Calculated properties

Nb5Cr4Fe (space group P4/mmm) by r2SCAN+rVV10 -> near-Fermi-level density of states (DOS, window half-width ≈ 0.2 eV) 0.825 states/eV per atom, spin polarisation of the electronic states near the Fermi level -40.93 %, maximum site-projected spin moment 1.706 Bohr magnetons
(11-20) CoAu2CuSn4 surface (space group P3m1), 6.2 Å film by r2SCAN -> near-Fermi-level density of states (DOS, window half-width ≈ 0.2 eV) 0.622 states/eV per atom
(010) La2AgF8 surface (space group C2/m), 11.3 Å film by WC -> near-Fermi-level density of states (DOS, window half-width ≈ 0.2 eV) 0.430 states/eV per atom
(100) TiTa surface (space group Cmmm), 6.9 Å film by PBEsol (remark: doubtful) -> near-Fermi-level density of states (DOS, window half-width ≈ 0.2 eV) 1.918 states/eV per atom
Cu2Al (space group P-3m1) by HISS -> near-Fermi-level density of states (DOS, window half-width ≈ 0.2 eV) 0.173 states/eV per atom
(100) ThIrSi3 surface (space group I4mm), 6.4 Å film by TASK -> near-Fermi-level density of states (DOS, window half-width ≈ 0.2 eV) 0.509 states/eV per atom
(10-10) Ta2Mn3Si surface (space group P63/mmc), 8.3 Å film by PBEsol -> near-Fermi-level density of states (DOS, window half-width ≈ 0.2 eV) 1.049 states/eV per atom, spin polarisation of the electronic states near the Fermi level 22.25 %, maximum site-projected spin moment 3.009 Bohr magnetons
(100) LuPb2 surface (space group I4/mmm), 7.7 Å film by vdW-DF2 -> near-Fermi-level density of states (DOS, window half-width ≈ 0.2 eV) 1.119 states/eV per atom
zirconium monosulfide, film, in (100) orientation,, about 9 Å thick, with Se for the outermost S by HISS -> near-Fermi-level density of states (DOS, window half-width ≈ 0.2 eV) 0.512 states/eV per atom
(010) La3Zn2Sn2 surface (space group Immm), 9.0 Å film by WC -> near-Fermi-level density of states (DOS, window half-width ≈ 0.2 eV) 1.044 states/eV per atom
SrZn3 (space group R-3m), (11-20) surface, 6.5 Å film by HSE06 -> near-Fermi-level density of states (DOS, window half-width ≈ 0.2 eV) 0.503 states/eV per atom
(110) TaPt2Si3 surface (space group Pmc21), 10.0 Å film by PBEsol -> near-Fermi-level density of states (DOS, window half-width ≈ 0.2 eV) 0.396 states/eV per atom